First-principles data

[GGA-PBEsol] Lu1 Ni5 (#191), +2% uniaxial strain along [0001]: magnetic moment per atom = 0.24 μB per atom
[r2SCAN meta-GGA] B19 TiPd, -1% uniaxial strain along [001]: computed bandgap = 0.00 eV
[GGA-PBEsol] Ag1 Al1 Cl6 Fr1 K1 (#216) (remark: doubtful): hole effective mass (harmonic mean over directions) = 1.007 m_e
[GGA-PBEsol] Ca2CoNi3 (C2/m), +3.6% uniaxial strain along [010]: longest center-to-vertex distance in the Co coordination polyhedron = 2.487 Å, strain averaged over the two transverse directions = -0.912 %